r2SCAN+U predicts that CoBO₃ (P6₃/m) has a mean atomic volume of 9.0 A^3/atom.